DFT results

When Sn replacing As (site 4 of 4) in InAl3As4 (space group R3m) (Sn doping level: 6.25%) is calculated with DFT (LDA) (remark: doubtful: the moment doesn't fit the electron count, so bands are partly filled on this k-mesh), the net spin moment of the cell is 0.555 μB and the largest spin moment on one atom is 0.206 μB.
When Pb replacing In in InAlN2 (space group I-42d) (sublattice concentration 1/8) is calculated with DFT-PBE (remark: doubtful), the net spin moment of the cell is 0.372 μB and the largest spin moment on one atom is 0.054 μB.
When a neutral In vacancy in Rb3InS3 (space group C2/m) (28-atom cell) is calculated with DFT-PBEsol, the net spin moment of the cell is 0.999 μB and the largest spin moment on one atom is 0.238 μB.
When a neutral Hf vacancy in Hf2ZrSe6 (space group P-3m1) (36-atom cell) is calculated with PBE+D3(BJ) (remark: doubtful: the moment doesn't fit the electron count, so bands are partly filled on this k-mesh), the net spin moment of the cell is 1.751 μB and the largest spin moment on one atom is 0.185 μB.
When Ti replacing Y in LaYO3 (space group P3m1) (doped with 25% titanium and biaxially strained by -1.2% in the (0001) plane) is calculated with WC, the net spin moment of the cell is 1 μB and the largest spin moment on one atom is 0.320 μB.
We ran DFT-HSE06 on the neutral As vacancy in zinc-blende GaAs (periodic cell with 32 atoms) (remark: doubtful: the k-mesh, or the interpolation on it, may be too coarse) and found that its net spin moment of the cell is 0.500 μB and its largest spin moment on one atom is 0.038 μB.
We ran DFT-r2SCAN on Sb replacing Si (site 1 of 2) in GeSi2N4 (space group P21/m) (Sb doping level: 25%) and found that its net spin moment of the cell is 1 μB and its largest spin moment on one atom is 0.301 μB.
When Pb substituting for Ga in a sheet of InGaSeTe (1 in 9) is calculated with DFT-r2SCAN (remark: doubtful: the moment doesn't fit the electron count, so bands are partly filled on this k-mesh), the net spin moment of the cell is 0.516 μB and the largest spin moment on one atom is 0.053 μB.
When Ga substituting for Mn in MnZrO3 (space group R3c) (1 in 8) is calculated with DFT-r2SCAN, the net spin moment of the cell is 4.002 μB and the largest spin moment on one atom is 4.463 μB.
When neutral interstitial F in KAlF4 (space group P4/mbm) (periodic cell with 24 atoms) is calculated with DFT-r2SCAN, the net spin moment of the cell is 1 μB and the largest spin moment on one atom is 0.605 μB.
We ran DFT-PBE on a neutral Se vacancy (site 3 of 4) in MnBi2Se4 (space group P-1) (28-atom cell) (remark: not the ground state) and found that its net spin moment of the cell is 20 μB and its largest spin moment on one atom is 4.612 μB.
We ran DFT-PBEsol on Si replacing Sb in a sheet of BiSbSeTe2 (sublattice concentration 1/4) (remark: doubtful: the moment doesn't fit the electron count, so bands are partly filled on this k-mesh) and found that its net spin moment of the cell is 0.778 μB and its largest spin moment on one atom is 0.113 μB.
We ran DFT (LDA) on V substituting for Hf in a sheet of HfSTe (under +2% of biaxial strain in its plane, 14.3% V) (remark: doubtful: the moment doesn't fit the electron count, so bands are partly filled on this k-mesh) and found that its net spin moment of the cell is 2 μB and its largest spin moment on one atom is 2.058 μB.
We ran DFT-HSE06 on I replacing Se in BaCd2CSe (space group P3m1) (1 in every 6, with -1% equibiaxial strain parallel to (0001) in the ordered crystal's frame) (remark: doubtful) and found that its net spin moment of the cell is 0.500 μB and its largest spin moment on one atom is 0.032 μB.
We ran DFT-r2SCAN on the neutral Ge vacancy in phenacite-type Ge3N4 (periodic cell with 28 atoms) and found that its net spin moment of the cell is 4 μB and its largest spin moment on one atom is 0.809 μB.
We ran AM05 on Ca replacing Y in YInGa2N4 (space group I-4) (sublattice concentration 1/4) and found that its net spin moment of the cell is 0.998 μB and its largest spin moment on one atom is 0.153 μB.
We ran DFT-PBEsol on the neutral Zn vacancy (site 3 of 4) in MgCdZn4O6 (space group P3m1) (periodic cell with 36 atoms) (remark: doubtful: the moment doesn't fit the electron count, so bands are partly filled on this k-mesh) and found that its net spin moment of the cell is 1.839 μB and its largest spin moment on one atom is 0.312 μB.
We ran DFT-PBEsol on a neutral H interstitial in AlF3 (space group Pm-3m) (32-atom cell) and found that its net spin moment of the cell is 1 μB and its largest spin moment on one atom is 0.378 μB.
When Ge replacing Sb in paraelectric SbSI (sublattice concentration 1/8) is calculated with r2SCAN+D3(BJ), the net spin moment of the cell is 0.999 μB and the largest spin moment on one atom is 0.223 μB.
When Al replacing Si in Cs2SiSe3 (space group C2/m) (Al doping level: 25%) is calculated with DFT-PBE (remark: doubtful), the net spin moment of the cell is 0.000 μB and the largest spin moment on one atom is 0.001 μB.
We ran DFT-PBE on Al replacing Si (site 3 of 3) in Ge3Si3N8 (space group Pm) (sublattice concentration 1/6) (remark: doubtful: the moment doesn't fit the electron count, so bands are partly filled on this k-mesh) and found that its net spin moment of the cell is 0.750 μB and its largest spin moment on one atom is 0.142 μB.
When P replacing S (next to 3 Cd and 1 Hg) in Cd2HgS2Te (space group P3m1) (sublattice concentration 1/8) is calculated with DFT-HSE06 (remark: doubtful), the net spin moment of the cell is 0.000 μB and the largest spin moment on one atom is 0.000 μB.
We ran DFT-PBE on neutral Ge on the Mg site in MgGeN2 (space group P3m1) (periodic cell with 36 atoms) (remark: doubtful) and found that its net spin moment of the cell is 0.245 μB and its largest spin moment on one atom is 0.022 μB.
We ran DFT-r2SCAN on the neutral Cs vacancy in CsVBr3 (space group P63/mmc) (periodic cell with 30 atoms) (remark: not the ground state) and found that its net spin moment of the cell is 17 μB and its largest spin moment on one atom is 2.442 μB.